Simulation summary

wz-AlN with O impurities on 6.25% of anion lattice sites, compensated by vacancies on 2.08% of cation lattice sites, (0001) film at -1% biaxial strain, Al47N45O3 cell, uniform polarization reversal through the layered hexagonal structure; PBEsol (remark: the same calculation in r2SCAN+rVV10 missed its lab check; real films switch at far lower fields); Ec (intrinsic, max. path slope, forward): 39.6 MV/cm; intrinsic Ec from the steepest slope of the path (backward): 39.6 MV/cm
Pca2₁ HfO2 with 6.25% Gd on cation sites, compensated by vacancies on 1.56% of O sites, film orientation (111), biaxial strain +2%, one Hf30Gd2O63 SQS, switching path: uniform, via tetragonal; PBEsol (remark: the same calculation in r2SCAN+rVV10 missed its lab check; the tetragonal structure is no minimum here, so the path may pass by others; real films switch at far lower fields); Ec (intrinsic, max. path slope, forward): 10.1 MV/cm; intrinsic Ec from the steepest slope of the path (backward): 9.8 MV/cm
Hf0.5Zr0.5O2 (Pca2₁) doped with Sn at 6.25% of the cation sublattice, biaxially strained (-2%) (111) film, single Hf15Zr15Sn2O64 SQS, coherent polarization reversal, O-crossing path through Pbcm (cation planes traversed); r2SCAN (remark: the same calculation in r2SCAN+rVV10 missed its lab check; real films switch at far lower fields); Ec (intrinsic, max. path slope, forward): 15.1 MV/cm; intrinsic Ec from the steepest slope of the path (backward): 15.2 MV/cm
polar orthorhombic (Pca21) HfO2 with Sc on 3.12% of the cation sites and V on 3.12% of the cation sites, stress-free, one quasi-random Hf30ScVO64 cell, uniform polarization reversal with the polar and spacer layers swapping roles; r2SCAN+rVV10 (remark: this method missed its lab check; another path to the same state is lower; real films switch at far lower fields); Ec (intrinsic, max. path slope, forward): 14.5 MV/cm; intrinsic Ec from the steepest slope of the path (backward): 14.8 MV/cm
cation–anion codoped Pca2₁ HfO2 (Sc on 6.25% of cation sites, H on 3.12% of anion sites), zero external stress, single Hf30Sc2O62H2 SQS cell, concerted ferroelectric switching by O migration across the cation layers via Pbcm; r2SCAN (remark: the same calculation in r2SCAN+rVV10 missed its lab check; real films switch at far lower fields); Ec (intrinsic, max. path slope, forward): 17.7 MV/cm; intrinsic Ec from the steepest slope of the path (backward): 17.7 MV/cm
polar orthorhombic (Pca21) ZrO2 with La on 6.25% of the cation sites and Nb on 6.25% of the cation sites, biaxially strained (-2%) (001) film, single Zr28La2Nb2O64 SQS, coherent polarization reversal, O-crossing path through Pbcm (cation planes traversed); LDA (remark: the same calculation in r2SCAN+rVV10 missed its lab check; real films switch at far lower fields); Ec (intrinsic, max. path slope, forward): 14.8 MV/cm; intrinsic Ec from the steepest slope of the path (backward): 13.7 MV/cm
polar orthorhombic (Pca21) HfO2 with La on 6.25% of the cation sites and Ta on 6.25% of the cation sites, biaxially strained (0%) (001) film, single Hf28La2Ta2O64 SQS, coherent polarization reversal, O-crossing path through Pbcm (cation planes traversed); r2SCAN+rVV10 (remark: this method missed its lab check; real films switch at far lower fields); Ec (intrinsic, max. path slope, forward): 17.4 MV/cm; intrinsic Ec from the steepest slope of the path (backward): 16.9 MV/cm
wurtzite AlN co-doped with Mg (8.33% of cation sites) and Zr (8.33% of cation sites), ε = 0% (biaxial), (0001) film, Al40Mg4Zr4N48 SQS supercell, collective wurtzite-to-wurtzite inversion via the layered-hexagonal geometry; r2SCAN (remark: the same calculation in r2SCAN+rVV10 missed its lab check; real films switch at far lower fields); Ec (intrinsic, max. path slope, forward): 29.5 MV/cm; intrinsic Ec from the steepest slope of the path (backward): 28.8 MV/cm
wurtzite GaN with Lu on 33.3% of the cation sites, (0001) film at 0% biaxial strain, one quasi-random Ga32Lu16N48 cell, uniform polarization reversal through the layered hexagonal structure; r2SCAN+rVV10 (remark: this method missed its lab check; real films switch at far lower fields); Ec (intrinsic, max. path slope, forward): 28.2 MV/cm; intrinsic Ec from the steepest slope of the path (backward): 28.2 MV/cm
Hf0.5Zr0.5O2 (Pca2₁) doped with Ce at 12.5% of the cation sublattice, biaxially strained (0%) (111) film, single Hf14Zr14Ce4O64 SQS, coherent polarization reversal, O-crossing path through Pbcm (cation planes traversed); r2SCAN+rVV10 (remark: this method missed its lab check; real films switch at far lower fields); Ec (intrinsic, max. path slope, forward): 14.5 MV/cm; intrinsic Ec from the steepest slope of the path (backward): 14.7 MV/cm
polar orthorhombic (Pca21) ZrO2 with Sc on 12.5% of the cation sites and W on 6.25% of the cation sites, stress-free, one quasi-random Zr26Sc4W2O64 cell, uniform polarization reversal with oxygen crossing the cation planes, through Pbcm; r2SCAN (remark: the same calculation in r2SCAN+rVV10 missed its lab check; real films switch at far lower fields); Ec (intrinsic, max. path slope, forward): 15.8 MV/cm; intrinsic Ec from the steepest slope of the path (backward): 16.0 MV/cm
Pca2₁ HfO2 with 6.25% Sr on cation sites, compensated by vacancies on 3.12% of O sites, (111) epitaxial film, biaxial strain of 0%, alloy modelled by one Hf30Sr2O62 SQS, spatially uniform switching where the spacer layers turn polar and the polar layers turn into spacers; PBEsol (remark: the same calculation in r2SCAN+rVV10 missed its lab check; real films switch at far lower fields); Ec (intrinsic, max. path slope, forward): 7.3 MV/cm; intrinsic Ec from the steepest slope of the path (backward): 3.5 MV/cm
polar orthorhombic (Pca21) Hf0.5Zr0.5O2 with uncompensated vacancies on 1.56% of the O sites, (001) film at 0% biaxial strain, one quasi-random Hf16Zr16O63 cell, uniform polarization reversal with the polar and spacer layers swapping roles; PBEsol (remark: the same calculation in r2SCAN+rVV10 missed its lab check; real films switch at far lower fields); Ec (intrinsic, max. path slope, forward): 14.3 MV/cm; intrinsic Ec from the steepest slope of the path (backward): 12.0 MV/cm
wurtzite Al0.67Sc0.33N with Hf on 2.08% of the cation sites and C on 2.08% of the anion sites, stress-free, one quasi-random Al31Sc16HfCN47 cell, uniform polarization reversal through the layered hexagonal structure; PBEsol (remark: the same calculation in r2SCAN+rVV10 missed its lab check; real films switch at far lower fields); Ec (intrinsic, max. path slope, forward): 8.4 MV/cm; intrinsic Ec from the steepest slope of the path (backward): 7.5 MV/cm
wurtzite GaN with Mg on 16.7% of the cation sites and Hf on 16.7% of the cation sites, (0001) film at +2% biaxial strain, one quasi-random Ga32Mg8Hf8N48 cell, uniform polarization reversal through the layered hexagonal structure; LDA (remark: the same calculation in r2SCAN+rVV10 missed its lab check; real films switch at far lower fields); Ec (intrinsic, max. path slope, forward): 20.4 MV/cm; intrinsic Ec from the steepest slope of the path (backward): 20.6 MV/cm
polar orthorhombic (Pca21) HfO2 with uncompensated vacancies on 3.12% of the O sites, (001) film at -2% biaxial strain, Hf32O62 cell, uniform polarization reversal through the tetragonal structure; LDA (remark: the same calculation in r2SCAN+rVV10 missed its lab check; real films switch at far lower fields); Ec (intrinsic, max. path slope, forward): 18.8 MV/cm; intrinsic Ec from the steepest slope of the path (backward): 18.8 MV/cm
Pca2₁ ZrO2 with 6.25% Nd on cation sites, compensated by vacancies on 1.56% of O sites, biaxially strained (0%) (001) film, single Zr30Nd2O63 SQS, coherent polarization reversal, O-crossing path through Pbcm (cation planes traversed); LDA (remark: the same calculation in r2SCAN+rVV10 missed its lab check; real films switch at far lower fields); Ec (intrinsic, max. path slope, forward): 15.4 MV/cm; intrinsic Ec from the steepest slope of the path (backward): 14.8 MV/cm
Pca2₁ HfO2 with 6.25% Tm on cation sites, compensated by vacancies on 1.56% of O sites, zero external stress, single Hf30Tm2O63 SQS cell, concerted ferroelectric switching by O migration across the cation layers via Pbcm; r2SCAN (remark: the same calculation in r2SCAN+rVV10 missed its lab check; real films switch at far lower fields); Ec (intrinsic, max. path slope, forward): 19.7 MV/cm; intrinsic Ec from the steepest slope of the path (backward): 19.2 MV/cm
Pca2₁ HfO2 with 6.25% La on cation sites, compensated by vacancies on 1.56% of O sites, biaxially strained (-2%) (111) film, single Hf30La2O63 SQS, coherent polarization reversal, O-crossing path through Pbcm (cation planes traversed); r2SCAN+rVV10 (remark: this method missed its lab check; real films switch at far lower fields); Ec (intrinsic, max. path slope, forward): 16.0 MV/cm; intrinsic Ec from the steepest slope of the path (backward): 16.2 MV/cm
wurtzite-structure Zn0.67Mg0.33O with 16.7% of its cation sites occupied by Ca, zero stress, single Zn24Mg16Ca8O48 SQS, homogeneous polarization switching via the nonpolar h-BN-like phase; LDA (remark: the same calculation in r2SCAN+rVV10 missed its lab check; probably an upper bound; real films switch at far lower fields); Ec (intrinsic, max. path slope, forward): 6.5 MV/cm; intrinsic Ec from the steepest slope of the path (backward): 7.3 MV/cm
wurtzite AlN with Si on 6.25% of the cation sites and compensating vacancies on 2.08% of the cation sites, (0001) film at -2% biaxial strain, one quasi-random Al44Si3N48 cell, uniform polarization reversal through the layered hexagonal structure; PBEsol (remark: the same calculation in r2SCAN+rVV10 missed its lab check; real films switch at far lower fields); Ec (intrinsic, max. path slope, forward): 40.9 MV/cm; intrinsic Ec from the steepest slope of the path (backward): 41.2 MV/cm
Pca2₁ ZrO2 with 6.25% La on cation sites, compensated by vacancies on 1.56% of O sites, biaxially strained (+2%) (001) film, single Zr30La2O63 SQS, coherent polarization reversal, O-crossing path through Pbcm (cation planes traversed); r2SCAN+rVV10 (remark: this method missed its lab check; real films switch at far lower fields); Ec (intrinsic, max. path slope, forward): 13.9 MV/cm; intrinsic Ec from the steepest slope of the path (backward): 13.5 MV/cm
polar orthorhombic (Pca21) Hf0.5Zr0.5O2 with Al on 12.5% of the cation sites and Mo on 6.25% of the cation sites, fully relaxed at zero stress, one Hf13Zr13Al4Mo2O64 special quasirandom structure, uniform switching path that exchanges the polar and spacer layers; PBEsol (remark: the same calculation in r2SCAN+rVV10 missed its lab check; another path to the same state is lower; real films switch at far lower fields); Ec (intrinsic, max. path slope, forward): 5.8 MV/cm; intrinsic Ec from the steepest slope of the path (backward): 8.7 MV/cm
wz-ZnO alloyed with S at an anion fraction of 4.17%, free of stress, Zn48O46S2 per cell, coherent 180° polarization switching through the hexagonal layered form; r2SCAN+rVV10 (remark: this method missed its lab check; real films switch at far lower fields); Ec (intrinsic, max. path slope, forward): 20.4 MV/cm; intrinsic Ec from the steepest slope of the path (backward): 20.5 MV/cm
wurtzite AlN co-doped with Be (8.33% of cation sites) and Hf (8.33% of cation sites), zero stress, single Al40Be4Hf4N48 SQS, homogeneous polarization switching via the nonpolar h-BN-like phase; r2SCAN+rVV10 (remark: this method missed its lab check; real films switch at far lower fields); Ec (intrinsic, max. path slope, forward): 21.4 MV/cm; intrinsic Ec from the steepest slope of the path (backward): 22.3 MV/cm
polar orthorhombic (Pca21) Hf0.5Zr0.5O2 with Y on 12.5% of the cation sites and compensating vacancies on 3.12% of the O sites, (111) film at 0% biaxial strain, one quasi-random Hf14Zr14Y4O62 cell, uniform polarization reversal with oxygen crossing the cation planes, through Pbcm; r2SCAN (remark: the same calculation in r2SCAN+rVV10 missed its lab check; real films switch at far lower fields); Ec (intrinsic, max. path slope, forward): 23.5 MV/cm; intrinsic Ec from the steepest slope of the path (backward): 28.6 MV/cm
polar orthorhombic (Pca21) Hf0.5Zr0.5O2 with Sc on 12.5% of the cation sites and compensating vacancies on 3.12% of the O sites, (001) film at +2% biaxial strain, one quasi-random Hf14Zr14Sc4O62 cell, uniform polarization reversal through the tetragonal structure; PBEsol (remark: the same calculation in r2SCAN+rVV10 missed its lab check; the tetragonal structure is distorted; real films switch at far lower fields); Ec (intrinsic, max. path slope, forward): 6.4 MV/cm; intrinsic Ec from the steepest slope of the path (backward): 5.6 MV/cm
polar o-phase of ZrO2 (Pca2₁), -1% biaxially strained (011) film, homogeneous polarization reversal by polar/spacer layer interchange; PBEsol (remark: the same calculation in r2SCAN+rVV10 missed its lab check; real films switch at far lower fields); Ec (intrinsic, max. path slope, forward): 10.0 MV/cm; intrinsic Ec from the steepest slope of the path (backward): 10.0 MV/cm
Pca2₁ Hf0.5Zr0.5O2 with 3.12% Sr on cation sites, compensated by vacancies on 1.56% of O sites, (001) epitaxial film, biaxial strain of +1%, alloy modelled by one Zr16Hf15SrO63 SQS, spatially uniform switching where the spacer layers turn polar and the polar layers turn into spacers; r2SCAN+rVV10 (remark: this method missed its lab check; real films switch at far lower fields); Ec (intrinsic, max. path slope, forward): 21.1 MV/cm; intrinsic Ec from the steepest slope of the path (backward): 11.7 MV/cm
Pca21 HfO2 with S replacing 6.25% of the anions, Hf32O60S4 cell relaxed to zero stress, spatially uniform P reversal passing through the tetragonal configuration; r2SCAN+rVV10 (remark: this method missed its lab check; the tetragonal structure is distorted; real films switch at far lower fields); Ec (intrinsic, max. path slope, forward): 22.6 MV/cm; intrinsic Ec from the steepest slope of the path (backward): 22.6 MV/cm
Pca2₁ Hf0.5Zr0.5O2 with 6.25% Ca on cation sites, compensated by vacancies on 3.12% of O sites, biaxially strained (0%) (111) film, single Hf15Zr15Ca2O62 SQS, coherent polarization reversal, O-crossing path through Pbcm (cation planes traversed); LDA (remark: the same calculation in r2SCAN+rVV10 missed its lab check; real films switch at far lower fields); Ec (intrinsic, max. path slope, forward): 19.6 MV/cm; intrinsic Ec from the steepest slope of the path (backward): 18.8 MV/cm
wurtzite AlN with Mg and Zr substituting for 25% and 25% of all cations, respectively, and successively filling neighboring (0001) planes, free of stress, Al24Mg12Zr12N48 per cell, coherent 180° polarization switching through the hexagonal layered form; r2SCAN (remark: the same calculation in r2SCAN+rVV10 missed its lab check; real films switch at far lower fields); Ec (intrinsic, max. path slope, forward): 12.1 MV/cm; intrinsic Ec from the steepest slope of the path (backward): 12.3 MV/cm